First-principles data

We ran LAK on r2SCAN geometries on a Zn atom (bonded to 3 O; to 4 O without the defect; 1.56 Å from the defect) at an O vacancy (charge 0; the missing O was bonded to 3 In and 1 Zn; nearest metals Zn at 1.6 Å, In at 1.6 Å, In at 2.3 Å, In at 2.5 Å and Ga at 3.6 Å) in amorphous InGaZnO$_4$ (remark: such values missed their lab check; a learned potential made the glass) and found that its zinc-67 quadrupolar coupling C_Q is -17.4 MHz.